{"compound": "CoSb2", "space_group": "Pa-3", "method": "PBE", "density of states within about 0.4 eV of the Fermi level [states/eV per atom]": 0.898, "energy relative to the Pnnm structure [meV/atom]": 141.8}
{"compound": "Bi4 S1 Se1", "space_group": "No. 7", "method": "MACE-MPA-0 (machine-learned potential)", "remark": "doubtful: it relaxed to a cell whose proportions differ from the given one's by over 8%", "volume [Å³/atom]": 31}
{"compound": "Ga4 Na1", "space_group": "No. 139", "system": "uniaxial [001] strain of -0.5%", "method": "AM05", "density of states within about 0.2 eV of the Fermi level [states/eV per atom]": 0.206, "energy relative to the unstrained cell [meV/atom]": 0.149, "uniaxial stress, positive in tension [GPa]": -0.578}
{"compound": "Ge1 Ta1", "space_group": "No. 194", "method": "MACE-MPA-0 (machine-learned potential)", "remark": "without LO-TO splitting", "highest zone-center phonon frequency [cm-1]": 223}
{"compound": "Mg1 Pb4 S1 Se4", "space_group": "No. 107", "system": "(110) biaxial strain, ε = +2.4%", "method": "MACE-MPA-0 (machine-learned potential)", "energy relative to the unstrained cell [meV/atom]": 8.299, "mean in-plane stress, positive in tension [GPa]": 1.743}
{"compound": "MnPtNi6", "space_group": "P4/mmm", "method": "WC", "remark": "doubtful: it includes the strain energy of another functional's geometry", "formation energy [eV/atom]": -0.1}
{"compound": "Hf1 O4 Ti1", "space_group": "No. 4", "system": "(001) biaxial strain, ε = +0.8%", "method": "PBEsol", "longest distance from Hf to its first shell of neighbours [Å]": 2.201, "strain normal to the (001) plane [%]": -0.632}
{"compound": "TiSiS4", "space_group": "P-4m2", "method": "LDA", "lowest optical phonon at the zone centre (negative if imaginary) [cm⁻¹]": 43.04}
{"compound": "AlInGa4P4As2", "space_group": "Cm", "system": "-2% biaxial strain in the (100) plane", "method": "PBEsol", "calculated smallest direct gap [eV]": 1.308}
{"compound": "O6 Si2 Ti1", "space_group": "No. 21", "method": "PBEsol", "volume [Å³/atom]": 16}
{"compound": "Au3 Na1 S2", "space_group": "No. 227", "method": "LDA", "calculated band gap [eV]": 0.2}
{"compound": "Ir3Ni5Ge2Si6", "space_group": "Pm", "system": "+1% biaxial strain in the (001) plane", "method": "PBE", "lattice constant a [Å]": 5.343, "lattice constant b [Å]": 3.516, "lattice constant c [Å]": 11.69, "density [g/cm³]": 8.948, "mean distance to the nearest neighbour [Å]": 2.351, "shortest distance from Ni to its first shell of neighbours [Å]": 2.286}